formula	symmetry	case	functional	remark	Fermi contact term of the ¹¹⁹Sn hyperfine interaction [MHz]	anisotropic part (A∥ − a)/2 of the ¹¹⁹Sn hyperfine interaction [MHz]
rutile SnO2	P42/mnm	Si on Sn's site, charge +1, spin 1/2, about C2v symmetry, nucleus: Sn with 6 O at 2.05 to 2.14 Å, 4.13 Å from the atom with the most spin, mean of 4 alike	HSE06	the isotropic part lacks core polarization	7.44	-0.40